Calculations on AlGaBa in P-6m2, No. 187 with PBEsol+D3(BJ) yield an electronic DOS in a window of about ±0.2 eV centered on the Fermi energy of 0.696 states/eV per atom and a mean carrier speed at the Fermi energy of 3.068 10⁵ m/s.

With r²SCAN+SOC, we obtain for a neutral Mg vacancy in Mg3Sc3Rh2 in P-62m (24-atom cell) an electronic DOS in a window of about ±0.4 eV centered on the Fermi energy of 0.666 states/eV per atom.

With DFT-LDA, we obtain for a (101) slab of Cu2PSe4 in I-42m, No. 121 (14.5 Å slab) (remark: doubtful: it includes the strain energy of another functional's geometry) a surface energy of 0.39 J/m2.

Calculations on a (11-20) slab of ZrHfN in P3m1, No. 156 (4.8 Å slab) with GGA-PBEsol yield an electronic DOS in a window of about ±0.2 eV centered on the Fermi energy of 0.764 states/eV per atom.

Calculations on a (010) slab of Cu9Ag in C2/m, No. 12 (5.4 Å slab) with HSE (remark: doubtful) yield an electronic DOS in a window of about ±0.2 eV centered on the Fermi energy of 0.291 states/eV per atom.

Calculations on the (100) surface of HfTiSi in P4/nmm (11.2 Å film) with HSEsol+SOC yield a calculated bandgap energy of 0.00 eV.

Calculations on an iridium atom occupying a cobalt lattice site in CoTi4 in I4/m, No. 87 (1 of 5 replaced) with r²SCAN yield an electronic DOS in a window of about ±0.4 eV centered on the Fermi energy of 1.197 states/eV per atom.

Calculations on a bromine atom occupying a carbon lattice site in MAX-phase GaV2C (1 of 8 replaced) with HSE yield a ΔE_sub of 5.76 eV.

Calculations on GaCo3Fe2 in P-3m1, No. 164 with DFT-LDA yield an electronic DOS in a window of about ±0.4 eV centered on the Fermi energy of 0.779 states/eV per atom, a degree of spin polarisation around E_F of -47.74 % and a highest spin magnetic moment among all atomic sites of 2.722 Bohr magnetons.

Calculations on a (001) slab of SnPt4 in Imma, No. 74 (14.7 Å slab) with r²SCAN+SOC yield a WF of 5.05 eV.

With MS0, we obtain for CaSrTe4 in P4/nbm, No. 125 a ΔH_f of -1.20 eV per atom.

Calculations on a cobalt atom occupying a nickel lattice site in NiSc2La in P4/mmm, No. 123 (1 of 8 replaced) with GGA-PBEsol yield an electronic DOS in a window of about ±0.4 eV centered on the Fermi energy of 1.126 states/eV per atom.

Calculations on Sn4Cd3HgSe8 in R3m with rev-vdW-DF2 yield a mean atomic volume of 30.5 Å^3/atom.

With r²SCAN, we obtain for the (10-10) surface of La2PtAs2 in P63/mmc (7.5 Å film) an average nearest-neighbour interatomic distance of 2.806 Å, a vertical distance between the film's topmost and bottommost nuclei of 6.135 Å and a shortest interatomic distance of 2.404 Å.

With r²SCAN, we obtain for a (010) slab of Sn2RuLa5 in Pbam, No. 55 (6.2 Å slab) a surface energy of 0.86 J/m2.

Calculations on Zr6SnBi2 in P-62m with MACE-MPA-0 (machine-learned potential) (remark: without LO-TO splitting) yield a maximum zone-center phonon frequency (no LO-TO splitting) of 213 cm-1.

Calculations on Mn3FeB2C2 in Pm with HSE yield a net magnetic moment μ of 1.64 μB/atom.

Calculations on a lead atom occupying a titanium lattice site (site 2 of 2) in Ti2ZrHfN4 in P4mm, No. 99 (1 of 8 replaced) with SevenNet-l3i5 (machine-learned potential) yield a ΔE_sub of 6.80 eV.

Calculations on ScK3H4F2 in P-1, No. 2 with GGA-PBEsol (remark: doubtful: the cell and its end members may not have kept one structure) yield an excess enthalpy over a mechanical mixture of C2/m K3ScF6 and C2/m K3ScH6 of -2.559 meV/atom.

Calculations on a platinum atom occupying a nickel lattice site in nickel diphosphide in Pnnm, No. 58 (1 of 8 replaced) with BLYP (remark: doubtful: it includes the strain energy of another functional's geometry) yield a ΔE_sub of -0.59 eV.

Calculations on a (010) slab of ZnCd4Te5 in Cm, No. 8 (6.8 Å slab) with r²SCAN yield a CBM depth below vacuum of 3.54 eV.

With HSE, we obtain for a (100) slab of Pd7Ti3 in C2/m, No. 12 (6.9 Å slab) a calculated bandgap energy of 0.00 eV.

With HSE, we obtain for ZnGeSbP in I212121, No. 24 a mean atomic volume of 24.1 Å^3/atom.

With r²SCAN, we obtain for a neutral tellurium-on-platinum antisite (next to 3 S and 3 Se) in Pt3S2Se2Te2 in P3m1, No. 156 (36-atom supercell) an electronic DOS in a window of about ±0.4 eV centered on the Fermi energy of 0.281 states/eV per atom.